* NbCu$_{2}$ in P6$_{3}$/mmc, neutral copper on the niobium site ($\mathrm{Cu_{Nb}}$), 36-atom supercell, Cu-rich conditions: PBEsol ΔE$_{f}$ 0.30 eV
* Pd$_{5}$Cu$_{4}$ in I4/mmm, neutral copper on the palladium site ($\mathrm{Cu_{Pd}}$) (next to 6 Cu and 6 Pd), 27-atom supercell, Cu-rich conditions: r²SCAN ΔE$_{f}$ -0.26 eV
* Sn$_{2}$Ge$_{2}$S$_{3}$Se$_{5}$ in P3m1, neutral sulfur on the tin site ($\mathrm{S_{Sn}}$) (next to 3 S and 3 Se), supercell size: 36 atoms, reference: pure elements: SevenNet-l3i5+D3(BJ) (machine-learned potential) ΔE$_{f}$ 2.50 eV
* TiSnTaS$_{6}$ in Cm, neutral sulfur-site vacancy ($\mathrm{V_{S}}$) (next to 1 Ta and 2 Ti), supercell size: 27 atoms, reference: pure elements: vdW-DF-cx (remark: doubtful: it includes the strain energy of another functional's geometry) ΔE$_{f}$ 2.85 eV
* Mg3Cd3STe5 in P3m1, neutral Cd vacancy (next to 4 Te), 48-atom cell, from the pure elements: vdW-DF-cx (remark: doubtful: it includes the strain energy of another functional's geometry) ΔE$_{f}$ 2.32 eV
* NaMg$_{2}$AlS$_{4}$ in I-42m, neutral sodium-site vacancy ($\mathrm{V_{Na}}$), supercell size: 64 atoms, reference: pure elements: PBEsol ΔE$_{f}$ 3.63 eV
* ScAgTe$_{2}$ in P-42$_{1}$m, neutral silver-site vacancy ($\mathrm{V_{Ag}}$), supercell size: 32 atoms, reference: pure elements: PBEsol ΔE$_{f}$ 0.63 eV
* Al$_{3}$N$_{2}$P in Cm, neutral nitrogen-site vacancy ($\mathrm{V_{N}}$) (site 4 of 4), supercell size: 36 atoms, reference: pure elements: SOGGA ΔE$_{f}$ 3.99 eV